Simulation summary

Cs$_{2}$S$_{4}$Zn$_{3}$ (Ibam), temperature: 1200 / PET-MAD / linear thermal expansivity α averaged over 300–1200 K in MD with a foundation potential: 26.6 ppm/K